* Ba7Bi3 (I4/mmm), (001) surface: r2SCAN+rVV10 surface energy per unit area 0.29 J m-2
* YB6 (Pm-3m), interstitial H: r2SCAN meta-GGA binding energy of a single interstitial H atom -1.43 eV, change in cell volume induced by one extra hydrogen atom 5.0 Å^3, M_tot(host cell + one H atom) − M_tot(host cell) 0.00 Bohr magnetons
* InCd5Cu2S8 (Pm, No. 6): r2SCAN meta-GGA calculated Eg 0.00 eV
* TlCdZr12C6Te4 (P-6, No. 174): r2SCAN meta-GGA bulk modulus K 131 GPa
* BiPd(11-22) surface (P6_3/mmc, No. 194), slab: large: r2SCAN meta-GGA r²SCAN ΔE_ads(H) 0.12 eV, ΔE_CO* (r2SCAN) -0.93 eV, ΔE(H*) − ΔE(CO*) computed with r2SCAN 1.05 eV
* jeppeite (Ti6K2O13): r2SCAN meta-GGA mass per unit volume 3.57 g cm⁻³, energy relative to competing phases -21 meV atom⁻¹, cohesive energy (E_coh) 6.38 eV/atom [lab value: density 3.3 g/cm³ (single crystal, 298 K)]
* orthorhombic AlLuO3: r2SCAN meta-GGA electron self-trapping energy 0.50 eV, electron polaron level below the CBM 1.93 eV, Lu-centered electron polaron level depth 1.93 eV
* Ti3Ge (I-4, No. 82): r2SCAN meta-GGA (remark: the magnetic order is undecided) net spin moment 0.00 Bohr magnetons per atom
* Sn15TcGe32Si16 (P-4, No. 81): r2SCAN meta-GGA bulk modulus K 69 GPa
* Ga2Te3(010) surface (Cc, No. 9): r2SCAN+rVV10 ionisation energy 5.09 eV
* Sn3Ca4Te7 (R-3m, No. 166): r2SCAN+rVV10 net spin moment 0.00 Bohr magnetons per atom
* In2ZnGeN4(010) surface (Pc, No. 7): the study of adsorption in HSE06 (starting from r2SCAN's structures) HSE06 ΔE_ads(O) 2.15 eV, HSE06 ΔE_ads(S) -0.36 eV, E_ads(O) − E_ads(S) (HSE06) 2.50 eV
* CrCuK2F6 (Fm-3m, No. 225): HSE06 hybrid DFT formation energy per atom -2.67 eV/atom
* AlOsFeTa (F-43m, No. 216): r2SCAN meta-GGA V/N 13.9 Å3/atom
* SnPd2Ba (Pnma, No. 62): r2SCAN meta-GGA shear modulus 17 GPa, E 46 GPa
* ordered CdSn0.6Ge0.4N2 (I-4, No. 82): HSE06 hybrid DFT calculated electronic band gap Eg with SOC included 1.07 eV